Computed values

Q: What does HSE06 on r2SCAN geometries give for a Zn atom (neighbours O at 1.96, 2.00 and 2.03 Å; H at 1.57 Å; nearest metal Zn at 2.72 Å; 1.57 Å from the defect) at an O vacancy holding one H (charge +1; as H on metal; the missing O was bonded to 1 In, 1 Ga and 2 Zn; nearest metals Ga at 2.0 Å, Zn at 2.2 Å, Zn at 2.4 Å, In at 3.0 Å and Ga at 3.1 Å) in amorphous InGaZnO4 (remark: such values missed their lab check; a learned potential made the glass)?
A: The quadrupole coupling C_Q of ⁶⁷Zn is -19.2 MHz and the field-gradient asymmetry η is 0.72.